Computed values

CHfSiO6 [P1], +3% biaxial strain in the (100) plane, other dimensions held by PBEsol → calculated minimum direct band gap 4.554 eV
ZrGeO4 [Cmmm] by PBEsol → calculated minimum direct band gap 1.345 eV